Computed values

PBEsol + Landauer transport gives the interface between two C11b MoSi2(110) slabs with an interlayer of 15.5 O atoms per nm² (written bottom/top, parallel close-packed rows) (remark: the same calculation in r2SCAN missed its lab check on sharp joins of pure metals; an idealized interface; sensitive to the cell, as the crystal has few channels; its magnetic state is unsure; a lower structure may exist) a spin-up specific resistance of 79.1 fΩ m² and a spin-resolved specific resistance (spin down) of 79.1 fΩ m².
HSE predicts that a lattice vacancy (V_{C}) in diamond (C) (charge -2, spin 1, about C3v symmetry, nucleus: C with 4 C at 1.49 to 1.55 Å, 1.49 Å from the atom with the most spin, mean of 3 alike) has a smallest-magnitude principal component of the carbon-13 HFC tensor of -8.86 MHz, an A(¹³C) principal value (second largest in magnitude) of -10.8 MHz, a largest-magnitude principal value of the ¹³C hyperfine tensor of -10.9 MHz and a core spin-polarisation contribution to the ¹³C Fermi contact term of 1.28 MHz.
ωB97M-V/SMD//B3LYP-D4 with no outer waters gives aqueous [TiO(H3PO4)(H2O)4]²⁺ (distorted octahedral, singlet, ligand bound by 1 phosphoryl O, protonated at phosphoryl O ×3; ligand, in any protonation state: phosphate) a HOMO level of -12.081 eV, a LUMO energy level (E_LUMO, potentially a diffuse state) of -0.117 eV, a gas-to-solution transfer energy (continuum solvent model) of -987.0 kJ mol⁻¹ and a dipole moment in the center-of-mass frame of 17.17 D.
r²SCAN+rVV10 gives wurtzite AlN with Zn on 16.7% of the cation sites and Zr on 16.7% of the cation sites ((0001) film at +3% biaxial strain, one quasi-random Al32Zn8Zr8N48 cell) an average Z*_Born(N) for directions perpendicular to c of -2.73 e and a mean Born dynamical charge of N along [0001] or [001] (c axis) of -2.98 e.
ωB97M-V//ωB97X-D3(BJ) gives gaseous NF3 (name: nitrogen trifluoride) an energy change on structural relaxation of the cation after vertical ionization of -1.10 eV.
LAK ΔSCF on r²SCAN geometries predicts that a Ga atom (neighbours O at 1.82, 1.84, 1.85 and 1.86 Å; nearest metal Zn at 2.72 Å) in amorphous InGaZnO4 of low density (5.53 g/cm³) (defect-free, quenched sample 2) (remark: not checked against measurements; a learned potential made the glass) has a XPS chemical shift ΔE_b of the Ga 2p level relative to its mean in the defect-free film of 0.02 eV.
HSE06 ΔSCF on r²SCAN geometries predicts that an In atom (with a share of the trapped electrons; neighbours O at 2.18, 2.26, 2.26, 2.34 and 2.43 Å; nearest metal In at 2.80 Å; 2.59 Å from the defect) at interstitial H (charge -1; as a hydroxyl; nearest metals In at 2.6 Å, In at 2.6 Å, Zn at 2.7 Å, In at 2.7 Å and Zn at 2.7 Å) in amorphous oxide of In and Zn in the atomic ratio 1:1 (remark: not checked against measurements; a learned potential made the glass; the structure isn't a minimum in HSE06; it may ionize in a larger cell; metals trap two of the electrons, and in HSE06 such forms are almost never as stable as charge +1; includes a lasting rearrangement of the glass; without the cell's charged background, about 0.2 eV higher per unit of positive charge) has a XPS chemical shift ΔE_b of the In 3d level relative to its mean in the defect-free film of -0.08 eV.
ωB97M-V/SMD//B3LYP-D4 with no outer waters predicts that the aqueous conversion of [Bi(C3H4N2)(OH)(H2O)4]²⁺ (pentagonal pyramidal, singlet, ligand bound by 1 ring N, protonated at ring N) to [Bi(C3H4N2)(OH)(H2O)3]²⁺ (square pyramidal, singlet, ligand bound by 1 ring N, protonated at ring N) (balanced by liquid water; ligand, in any protonation state: pyrazole) (remark: not checked against measurements) has a standard Gibbs free energy change at 25 °C of 0.1 kJ mol⁻¹.
r²SCAN on r²SCAN+rVV10 geometries gives a C atom (in C4H13AlN; bonded to 2 H, N and C) of reacted AlH3(NEtMe2) (split into C4H13AlN (on Cu) and H (on Cu)) on Cu(111) (clean surface) (surface concentration Γ = 1.14 nm⁻²) (remark: other products may be lower; the hole is probably overscreened in this small cell) a QTAIM charge of C in the presence of the core hole, including the hole's charge of -0.77 e and a Bader electrons gained by the adsorbate upon core-hole creation (overestimates the charge transfer) of 0.49.
r²SCAN on r²SCAN+rVV10 geometries predicts that an F atom (in CHF; bonded to C) of reacted CF (turned into CHF (with H from the slab, on Ru)) on Ru(0001)-(1×1)-H with H in all fcc hollows (surface concentration Γ = 0.99 nm⁻²) (remark: other products may be lower) has a net Bader charge of the fluorine atom in the ground state of -0.67 e, a QTAIM charge of F in the presence of the core hole, including the hole's charge of 0.00 e and a Bader electrons gained by the adsorbate upon core-hole creation (overestimates the charge transfer) of 0.65.
r²SCAN-D4//ωB97X-D3(BJ) predicts that electron ionization of gaseous SnF4(OH2) with neutral loss of SnF4 to leave H2O⁺ and 2 free electrons (remark: not checked against measurements) has a thermodynamic threshold (T = 0 K) of 13.12 eV.
r²SCAN predicts that an O atom (bonded to 5 In; to 4 In without the defect; 3.05 Å from the defect) at an O vacancy (charge +2; the missing O was bonded to 3 In and 1 Zn; nearest metals Zn at 2.5 Å, In at 2.6 Å, In at 2.7 Å, In at 2.7 Å and In at 3.0 Å) in amorphous oxide of In and Zn in the atomic ratio 5:1 (remark: such values missed their lab check; a learned potential made the glass) has a nuclear quadrupole coupling constant C_Q of ¹⁷O of 2.29 MHz and a η (EFG) of 0.75.